Calculated properties

compound, system, method, remark, result
gaseous SF3, name: sulfur trifluoride, binary-encounter-Bethe (BEB) theory on Hartree-Fock orbitals with an ωB97M-V threshold, -, peak total electron-impact ionization cross section 5.50 Å²
"GaN:O (P63mc, [O] = 1.2×10²¹ cm⁻³, 2.78% of N sites)", "periodic neutral impurities, r2SCAN lattice of the undoped host, spin-orbit coupling neglected", HSE06 on r2SCAN geometries, not checked against measurements, "band velocity relative to the undoped band's (corrected for the array's band folding, at the Fermi surface) 1.01; spectral weight kept by the unfolded band (at the Fermi surface) 85 %; share of the band on O (at the Fermi surface) 4.5 %; share of the band on the replaced atom before doping (at the Fermi surface) 1.8 %"